1. YGaAl6N8 [P-42m], neutral Cu interstitial, 32-atom cell, from the pure elements: hybrid DFT (HSE06) (remark: doubtful: it includes the strain energy of another functional's geometry) E_f 5.93 eV
2. Se3Sn2Sr, (010)-oriented slab, ~11 Å thick, indexed on the ordered crystal's axes: HSE12 ionization potential 4.74 eV
3. cubic InNiRhZr [F-43m], Ag substituting for In, sublattice concentration 1/8: hybrid DFT (HSE06) mean density of states in a window of roughly ±0.4 eV centred on EF 0.586 states/eV per atom
4. monoclinic Au4CuPd3 (010) [C2/m], 4.0 Å thick layer: HISS (remark: doubtful: it includes the strain energy of another functional's geometry) γ_surf 1.30 J/m²